Computed values

crystal & space group & case & theory & result \\
\hline
BaMoOF4 & Pbcm & (001) surface, ending in O over F and, on the other side, ending in F over BaMoF2 & r2SCAN+U & averaged surface energy E_surf 0.55 J/m²; mean tensile surface stress τ (in-plane average) 0.2 N/m \\
SnHgCu₂Te₂S₂ & C2, #5 & (110)-oriented surface, Hg termination above Te and, on the other side, S termination above Cu, S and Sn & r2SCAN+rVV10 & averaged surface energy E_surf 0.57 J/m²; mean tensile surface stress τ (in-plane average) 0.7 N/m \\
Hg₃Te₂Se & Imm2, #44 & (011)-oriented surface, a half-occupied layer of Hg termination above Te & r2SCAN+rVV10 & averaged surface energy E_surf 0.43 J/m²; mean tensile surface stress τ (in-plane average) 0.3 N/m \\
CdAg₂GeTe₄ & I4̄, #82 & (110)-oriented surface, AgGeTe₂ termination above Te and, on the other side, Te termination above AgCd & r2SCAN+rVV10 & averaged surface energy E_surf 0.44 J/m²; mean tensile surface stress τ (in-plane average) 0.7 N/m \\
BiCa₃O₆ & R3̄, #148 & (112̄3)-oriented surface, Bi termination above O and, on the other side, O termination above O, O, O and Ca₂O₂ & DFT-r2SCAN & averaged surface energy E_surf 0.58 J/m²; mean tensile surface stress τ (in-plane average) 0.7 N/m \\
MgCdSn2P4 & I-4 & (101) surface, ending in half a plane of Cd over P and Sn and, on the other side, ending in half a plane of Cd over P and Mg & r2SCAN+rVV10 & averaged surface energy E_surf 1.02 J/m²; mean tensile surface stress τ (in-plane average) 1.4 N/m \\
antiperovskite AgMn₃N & Pm3̄m, #221 & (110)-oriented surface, MnAgN termination above 2 Mn and, on the other side, 2 Mn termination above MnAgN & DFT-r2SCAN & averaged surface energy E_surf 1.75 J/m²; mean tensile surface stress τ (in-plane average) 0.8 N/m \\
InAgSbS₄ & Imma, #74 & (103)-oriented surface, 3 S termination above S and, on the other side, Sb termination above 3 S & DFT-r2SCAN & averaged surface energy E_surf 0.32 J/m²; mean tensile surface stress τ (in-plane average) 0.2 N/m \\
chalcopyrite TlCuS2 & I-42d & (001) surface, ending in half a plane of TlCu over 2 S & DFT-r2SCAN & averaged surface energy E_surf 0.49 J/m²; mean tensile surface stress τ (in-plane average) 0.5 N/m \\
Ga₂PtTi₃ & P4/mmm, #123 & (001)-oriented surface, Ga termination above Ti and Pt and, on the other side, Ti termination above Ga, Ti and Pt & DFT-r2SCAN & averaged surface energy E_surf 2.35 J/m²; mean tensile surface stress τ (in-plane average) -0.2 N/m \\
MgBa₂TeO₆ & Fm3̄m, #225 & (100)-oriented surface, O termination above 2 Ba and, on the other side, MgTeO₄ termination above O & DFT-r2SCAN & averaged surface energy E_surf 1.28 J/m²; occupied surface-state energy relative to the VBM 1.07 eV; depth of empty surface states below the conduction band minimum 0.98 eV; mean tensile surface stress τ (in-plane average) 1.7 N/m \\
L21 AlVNi₂ & - & (111)-oriented surface, V termination above Ni and, on the other side, Ni termination above Al & DFT-r2SCAN & averaged surface energy E_surf 2.55 J/m²; mean tensile surface stress τ (in-plane average) 1.6 N/m \\
PtNi₃ & I4/mmm, #139 & (101)-oriented surface, Ni termination above Ni and Pt and, on the other side, Ni termination above Pt & DFT-r2SCAN & averaged surface energy E_surf 2.34 J/m²; mean tensile surface stress τ (in-plane average) 1.1 N/m \\
VTi₃C₃ & Cmcm, #63 & (110)-oriented surface, TiC termination above TiC and, on the other side, V termination above TiC₂ & DFT-r2SCAN & averaged surface energy E_surf 2.77 J/m²; mean tensile surface stress τ (in-plane average) 1.0 N/m \\
Al₁₀Ru₂Ca & Cmcm, #63 & (111)-oriented surface, CaAl termination above Al and, on the other side, 2 Al termination above Al & DFT-r2SCAN & averaged surface energy E_surf 1.62 J/m²; mean tensile surface stress τ (in-plane average) 1.2 N/m \\
cubic TiLaO₃ & - & (310)-oriented surface, 2 O termination above LaTiO and, on the other side, LaTiO termination above 2 O & DFT-r2SCAN & averaged surface energy E_surf 1.36 J/m²; mean tensile surface stress τ (in-plane average) 2.0 N/m \\
AuTa₁₄S₂ & R3̄, #148 & (011̄2)-oriented surface, Ta termination above Ta and S and, on the other side, Ta termination above 2 Ta & DFT-r2SCAN & averaged surface energy E_surf 2.56 J/m²; mean tensile surface stress τ (in-plane average) 2.6 N/m \\
Ti6Ir7Al16 & Fm-3m & (110) surface, ending in TiAl2 (out of Ti2Al2) over 2 Al and, on the other side, ending in Ti (out of Ti2Al2) over Ti2Ir3Al8, Ti2Al2 and 2 Al & DFT-r2SCAN & averaged surface energy E_surf 1.92 J/m²; mean tensile surface stress τ (in-plane average) 2.2 N/m \\
SrCu2GeSi & I4mm & (001) surface, ending in half a plane of Sr over Si and, on the other side, ending in half a plane of Sr over Ge & DFT-r2SCAN & averaged surface energy E_surf 1.29 J/m²; mean tensile surface stress τ (in-plane average) 0.6 N/m \\
ordered Al₂CSe₀.₅S₀.₅ & I4̄, #82 & (110)-oriented surface, Al termination above CS and, on the other side, Al termination above CSe & DFT-r2SCAN & averaged surface energy E_surf 1.52 J/m²; occupied surface-state energy relative to the VBM 0.58 eV; mean tensile surface stress τ (in-plane average) 0.0 N/m \\
BaSrZn & I4mm & (001) surface, ending in Ba over Zn and, on the other side, ending in Sr over Zn & DFT-r2SCAN & averaged surface energy E_surf 0.30 J/m²; work of cleavage 37.8 meV Å⁻²; mean tensile surface stress τ (in-plane average) 0.3 N/m \\
DyPdIn & P-62m & (10-10) surface, ending in In over Pd and, on the other side, ending in DyPdIn over In & DFT-r2SCAN & averaged surface energy E_surf 1.33 J/m²; mean tensile surface stress τ (in-plane average) 1.1 N/m \\
SrNi3Ge2 & P63/mmc & (10-11) surface, ending in Ni over SrNi (out of SrNiGe) and Ge and, on the other side, ending in Ge (out of SrNiGe) over Ni and Ni & DFT-r2SCAN & averaged surface energy E_surf 1.49 J/m²; mean tensile surface stress τ (in-plane average) 0.6 N/m \\
MoWZr & Imma, #74 & (101)-oriented surface, W₂Mo termination above Zr and, on the other side, Zr termination above Mo & DFT-r2SCAN & averaged surface energy E_surf 3.05 J/m²; mean tensile surface stress τ (in-plane average) 2.3 N/m \\
Bi2NiTiO6 & R3 & (11-20) surface, ending in 2 O over O and, on the other side, ending in O over O and O & r2SCAN+U & averaged surface energy E_surf 1.07 J/m²; occupied surface-state energy relative to the VBM 0.58 eV; depth of empty surface states below the conduction band minimum 0.20 eV; mean tensile surface stress τ (in-plane average) 1.0 N/m \\
Ti₃SiO & Cmcm, #63 & (010)-oriented surface, Ti termination above 2 O and, on the other side, 2 Ti termination above Si & DFT-r2SCAN & averaged surface energy E_surf 2.35 J/m²; mean tensile surface stress τ (in-plane average) 1.9 N/m \\
ZnAu₂CuMg₂Sc₂ & P4̄m2, #115 & (100)-oriented surface, ScMgCuAu termination above ScMgAuZn and, on the other side, ScMgAuZn termination above ScMgCuAu & DFT-r2SCAN & averaged surface energy E_surf 1.22 J/m²; mean tensile surface stress τ (in-plane average) 1.0 N/m \\
NiAuIn2 & P-3m1 & (0001) surface, ending in Au over In and, on the other side, ending in In over Ni & DFT-r2SCAN & averaged surface energy E_surf 1.22 J/m²; mean tensile surface stress τ (in-plane average) 0.3 N/m \\
Re₃Gd₂B₆ & C2/c, #15 & (001)-oriented surface, Gd termination above B and, on the other side, Re termination above Gd & DFT-r2SCAN & averaged surface energy E_surf 2.71 J/m²; mean tensile surface stress τ (in-plane average) 1.7 N/m \\
ordered CuGa₀.₅Al₀.₅Te₂ & I4̄2m, #121 & (101)-oriented surface, Ga termination above Te and, on the other side, Te termination above Cu, Te and Al & r2SCAN+rVV10 & averaged surface energy E_surf 0.74 J/m²; mean tensile surface stress τ (in-plane average) 1.1 N/m \\
CdCu₂SiTe₂Se₂ & Fmm2, #42 & (111)-oriented surface, a half-occupied layer of Cd termination above Se and, on the other side, a half-occupied layer of Cd termination above Te & r2SCAN+rVV10 & averaged surface energy E_surf 0.50 J/m²; mean tensile surface stress τ (in-plane average) 0.5 N/m \\
MgAgAu4 & C2/m & (110) surface, ending in Au over Ag and, on the other side, ending in Au over Mg & DFT-r2SCAN & averaged surface energy E_surf 1.04 J/m²; mean tensile surface stress τ (in-plane average) 1.3 N/m \\